Computed values

Formula	Symmetry	Theory	Remark	Result
Mg2HfSnO6	No. 146	DFT (r2SCAN)	-	bulk modulus B 175 GPa
La8Sb3PTe4	No. 166	r²SCAN+rVV10	-	cell volume per atom 33.4 Å³/atom
Sc2CoRu	Fm-3m	DFT (r2SCAN)	metallic, and in good metals electrons carry most of the heat	electronic thermal conductivity LσT at 300 K (Wiedemann–Franz) 140 W/m-K; K/μ 1.91; longitudinal wave velocity 5.50 km/s; transverse speed of sound 3.05 km/s; Debye-averaged speed of sound 3.40 km/s; Debye temperature 402 K; glass limit of κ_lat 1.0 W/m-K
Mg2PSe	No. 8	DFT (r2SCAN)	-	band gap Eg neglecting spin-orbit coupling (r2SCAN) 1.53 eV